{"compound": "zinc-blende ZnTe", "system": "B on Zn's site", "method": "DD-RSH-CAM", "remark": "spin-orbit coupling matters here, and is left out; this method missed its lab check", "(+1/-1) level relative to the valence band maximum [eV]": 2.03, "(+1/-1) level's depth below the conduction band minimum [eV]": 0.78}
{"compound": "reaction (Cp)* → cyclo[CCHCHCHCH]* + H* on Ni-terminated δ-Ni2Si(100) (axes b < a < c)", "method": "rev-vdW-DF2", "remark": "not checked against measurements", "surface reaction energy ΔE, each adsorbate in its own cell [eV]": 0.65}
{"compound": "otherwise H-covered Ge(110)", "system": "reaction GeH3* → GeH* + H2(g) (elimination from an adsorbed fragment; the group's H leaves with one of its own H atoms) at two bonded surface atoms (Ge-GeH3 and Ge-H), 1.36 nm² cell", "method": "r²SCAN+rVV10", "remark": "the surface rearranged as it relaxed", "zero-point vibrational energy (ZPVE) correction to the reaction energy for forming the separated products [eV]": -0.17}
{"compound": "H_i defect in amorphous Ga-Zn oxide, cation ratio Ga:Zn = 2:1", "system": "168-atom cell, configuration 6", "method": "HISS", "remark": "a learned potential made the glass; not checked against measurements", "level depth EC − ε(+1/-1) with each charge at its own most stable site (charge -1 limited to the hydride form) [eV]": 0.05, "+1/-1 transition level depth below the conduction band edge, from the global-minimum site of each charge state [eV]": 0.13}
{"compound": "rhombohedral Zr3O", "space_group": "R-3c, rhombohedral", "method": "r²SCAN", "a_hex [angstrom]": 5.656, "hexagonal lattice constant c [angstrom]": 15.578}
{"compound": "amorphous SiO2 surface with an OH density of 4.1 nm⁻²", "system": "reaction [C2H3O2]* + Ru(dmpd)2 → dmpd* + [C2H3O2]Ru(dmpd) (Ru(dmpd)2 = bis(2,4-dimethylpentadienyl)ruthenium) at a full inhibitor layer of acetic acid (bound by AcOH + OH* → C2H3O2* + H2O; 3.4 per nm²), A = 1.45 nm² per cell", "method": "HSE06-D3(BJ)//r²SCAN+rVV10", "remark": "not checked against measurements; a higher saddle may lie on the way; from a constrained structure, not a true saddle; one patch of a glass that a learned potential made; the slab has a lower form", "transition-state energy relative to the separated reactants [eV]": 3.05, "activation energy from the adsorbed state [eV]": 3.86}
{"compound": "bare monoclinic HfO2(001)", "system": "O atom (bonded to H and C, and to Hf of the surface; donating an H bond to O) of intact adsorbed acetic acid, coverage 0.95 per nm²", "method": "r²SCAN on r²SCAN+rVV10 geometries", "remark": "the surface is metastable, as it has a lower form; at best metastable, as a reacted form is lower; a bond of the surface opens", "atoms-in-molecules (AIM) charge on O in the ground state [e]": -1.22, "atoms-in-molecules (AIM) charge on O with the core vacancy present and its charge counted [e]": -0.94, "extra electrons in the adsorbate's Bader volumes with the core hole relative to the ground state (overestimate of charge transfer)": 0.28}
{"compound": "aqueous-phase Si–H scission by OH⁻ in the Si(SiH3)F2-H cluster model of Si", "system": "with 3 extra explicit water molecules and 1 M etchant, via an associative route", "method": "DLPNO-CCSD(T)/CBS//B3LYP-D4 plus ωB97M-V/SMD solvation", "remark": "this method missed its lab check; the change with temperature is unreliable", "log₁₀(k_TST/s⁻¹) per bond (80 °C, [etchant] = 1 M)": 0.9}
{"compound": "clean W(110)", "system": "reaction Hf(MeCp)2Me2 → C14H19Hf* + H* (by C-H scission; Hf(MeCp)2Me2 = dimethylbis(methylcyclopentadienyl)hafnium) at a full inhibitor layer of aniline (bound by aniline → C6H6N* + ½ H2; 2.0 per nm²), surface cell area 1.48 nm², p = 10 Pa", "method": "transition-state theory on rev-vdW-DF2//r²SCAN+rVV10", "remark": "not checked against measurements; an unconfirmed saddle; with estimated vibrations", "Arrhenius activation energy of the surface reaction starting from the adsorbed state at 250 °C [eV]": 0.55, "log10[k(250 °C)/s⁻¹] for the adsorbed precursor state reacting": 6.0, "log10 of the backward rate constant (s⁻¹) at 250 °C": 2.3, "decadic logarithm of the reaction probability per incident molecule at 250 °C": -4.5}
{"compound": "oxygen interstitial (O_i) in a-In-Ga-Zn-O with In:Ga:Zn = 2:1:1", "system": "at a site where it rests at charge 0 as a peroxide ion, with O bonded to Zn at 2.06 Å, In at 2.18 Å, In at 2.40 Å, and O bonded to In at 2.16 Å, In at 2.19 Å, Zn at 2.28 Å", "method": "HISS", "remark": "a learned potential made the glass; not checked against measurements, and a related check on crystals missed; one site in one model", "(0/-2) level's depth below the conduction band minimum [eV]": 1.21, "(0/-2) level relative to the valence band maximum [eV]": 1.84}
{"compound": "melt-quenched amorphous InGaZnO4 (quench rate 270 K/ps)", "system": "Zn atom (bonded to 5 O at 1.98 to 2.43 Å), quenched structure 8, no defects", "method": "HSE06 on r²SCAN geometries", "remark": "such values missed their lab check; a learned potential made the glass", "⁶⁷Zn NMR quadrupolar coupling parameter C_Q [MHz]": 21.4}
{"compound": "Σ53 (6-41)[11-2] symmetric tilt grain boundary in diamond-cubic Si", "method": "HSE", "remark": "from thin grains and few k-points, so it can be tenths of an eV off; may depend on the cell's size", "calculated band gap [eV]": 1.43, "highest occupied level relative to the bulk VBM [eV]": -0.04, "energy of the lowest empty state relative to the bulk conduction-band edge [eV]": 0.25}
{"compound": "rock-salt GaN doped with 4.17 at.% Yb (cation basis)", "system": "relaxed lattice parameters and positions (zero stress), one Ga46Yb2N48 SQS, no configurational averaging", "method": "HSE06 on r²SCAN+rVV10 geometries", "remark": "this method missed its lab check; 4f levels left out", "calculated E_gap (counting any defect levels) [eV]": 1.82}
{"compound": "amorphous oxide with a metal composition of In:Ga:Zn = 3:1:1", "system": "O atom (neighbours Ga at 1.95 Å (which has 5 O), Zn at 2.00 Å (4 O), In at 2.10 Å (5 O), In at 2.35 Å (6 O)), melt-quench model no. 2, without defects, 1 eV smearing, energy calibration from the experimental ZnO peak position", "method": "r²SCAN with a full core hole", "remark": "such values missed their lab check; a learned potential made the glass", "onset energy of the oxygen K-edge NEXAFS spectrum at the 0.25 Mb level [eV]": 532.15, "center of gravity of the O K-edge absorption from 528 to 548 eV [eV]": 538.47, "O K-edge XAS peak position (1st of 2 peaks) [eV]": 534.6, "O K-edge photoabsorption peak location (no. 2 of 2) [eV]": 539.2}
{"compound": "clean Ru(0001)", "system": "reaction Ru(dmpd)2 → C14H21Ru* + H* (by C-H scission; Ru(dmpd)2 = bis(2,4-dimethylpentadienyl)ruthenium) at a full inhibitor layer of acetylacetone (enol) (bound by Hacac → C5H7O2* + ½ H2; 2.5 per nm²), surface cell area 1.57 nm², p = 10 Pa", "method": "transition-state theory on r²SCAN+rVV10", "remark": "not checked against measurements; an unconfirmed saddle; the inhibitors move aside, over an unknown barrier; with estimated vibrations", "Arrhenius activation energy of the surface reaction starting from the adsorbed state at 250 °C [eV]": 1.07, "log10 A (s⁻¹), reaction from the adsorbed state, 250 °C": 12.3, "log10[k(250 °C)/s⁻¹] for the adsorbed precursor state reacting": 2.1, "log10 of the backward rate constant (s⁻¹) at 250 °C": 8.7, "decadic logarithm of the reaction probability per incident molecule at 250 °C": -9.8}
{"compound": "TiSi2", "space_group": "Fddd", "system": "free-standing 1.7 nm thick (001) film, with a the shortest axis and c the longest, 8 atomic layers, with 5.1 N atoms/nm² adsorbed in an ordered layer on the top face", "method": "PBEsol on rescaled r²SCAN geometries", "remark": "not checked against measurements", "E_ads per N atom (vs. ½ N2, negative = exothermic, ZPE excluded) [eV]": -1.47}
{"compound": "4H-carborundum", "system": "S substituting for C (S(C)), 4H structure, h site of the C sublattice, charge-neutral defect", "method": "GGA-PBEsol", "remark": "from a small supercell, whose images affect the defect strongly", "S–Si distance to the 3 nearest Si neighbors [angstrom]": 2.17, "radial force constant kr between S and each of its 3 nearest Si neighbours [eV/Å²]": 8.9, "d(S–Si) for the 4th nearest Si atom [angstrom]": 2.41, "S–Si stretching force constant for the 4th nearest Si atom [eV/Å²]": 1.9}
{"compound": "[CdCl(OH)(H2O)3](aq)", "system": "distorted trigonal bipyramidal, singlet", "method": "ωB97M-V/SMD//B3LYP-D4 with no outer waters", "HOMO eigenvalue [eV]": -10.035, "ε_LUMO (orbital may be diffuse) [eV]": 0.463, "continuum solvation energy [kJ/mol]": -180.5, "dipole magnitude [D]": 11.88}
{"compound": "amorphous In-Zn oxide (In:Zn = 1:1)", "system": "In atom (bonded to 6 O at 2.05 to 2.60 Å), defect-free, quenched sample 1", "method": "r²SCAN", "remark": "such values missed their lab check, which had only other elements; a learned potential made the glass; the sign means little, as η is near 1", "¹¹⁵In quadrupolar coupling constant C_Q [MHz]": 303, "quadrupolar asymmetry": 0.91}
{"compound": "aqueous conversion of [Hg(C5H7O2)(H2O)]⁺ (linear, singlet, ligand bound by 1 C) to [Hg(C5H7O2)(H2O)2]⁺ (T-shaped, singlet, ligand bound by 1 C)", "system": "balanced by liquid water; ligand, in any protonation state: acetylacetonate", "method": "LC-ωPBE-D3(BJ)/SMD//B3LYP-D4 with no outer waters", "remark": "not checked against measurements", "standard Gibbs energy change (ΔG°, 25 °C) [kJ/mol]": 8.4}
{"compound": "MoO2Cl2 adsorbed on fluorinated bixbyite In2O3(111) with 3.4 bridging F per nm²", "system": "not dissociated, surface concentration 0.56E14 cm-2", "method": "r²SCAN+rVV10", "remark": "a bond of the surface opens", "E_def(surface) [eV]": 2.41, "ΔE_def of the adsorbate [eV]": 1.77, "interaction energy of the deformed adsorbate and surface [eV]": -6.10, "nonlocal dispersion component of E_ads [eV]": -0.52, "ΔE_ZPE on adsorption [eV]": 0.04, "harmonic wavenumber of the highest-frequency adsorbate mode [1/cm]": 1025}
{"compound": "isolated Cd⁰–Os⁰ atom pair", "system": "lowest electronic state found, head-on collision, vs. center-of-mass energy", "method": "scalar-relativistic r²SCAN", "remark": "not checked against measurements; lacks spin-orbit coupling, which matters here", "closest-approach distance at 1 eV [angstrom]": 2.146, "closest-approach distance at 3 eV [angstrom]": 2.008, "closest-approach distance at 10 eV [angstrom]": 1.775, "closest-approach distance at 30 eV [angstrom]": 1.520, "closest-approach distance at 100 eV [angstrom]": 1.230}
{"compound": "α-aluminium oxide", "space_group": "R-3c, rhombohedral", "system": "defect pair of N substituting for O and an Al monovacancy (N(O)–V(Al)), charge -1, spin 1/2, about C1 symmetry, nucleus: Al with 5 O at 1.76 to 2.10 Å and 1 N at 2.01 Å, 2.01 Å from the atom with the most spin", "method": "DD-PBE0 on HSE06 geometries", "remark": "the isotropic part lacks core polarization", "isotropic component of the aluminum-27 hyperfine interaction [MHz]": -21.1, "axial part b of the aluminum-27 hyperfine interaction (A∥ = A_iso + 2b) [MHz]": 0.78}
{"compound": "cubic cobalt disilicide", "space_group": "Fm-3m, cubic", "system": "fluorite structure, uniaxial tension along [100], all other stress components relaxed", "method": "RPBE", "remark": "past the first instability in r2SCAN", "true tensile stress σ at ε = 15% [GPa]": 12.9, "true tensile stress σ at ε = 17.5% [GPa]": 14.6, "true tensile stress σ at ε = 20% [GPa]": 16.6, "true tensile stress σ at ε = 22.5% [GPa]": 19.1, "true tensile stress σ at ε = 25% [GPa]": 21.5, "true tensile stress σ at ε = 27.5% [GPa]": 23.8}